[PW91] ScBa₂TaO₆ (P4/mmm, no. 123), P4/mmm ordering, 67% unlike pairs: V/N = 14.3 A^3/atom
[r2SCAN+rVV10] In₂B₃N₃As₂ (R3m, no. 160), at 4.5 GPa: volumetric strain = -4.703 %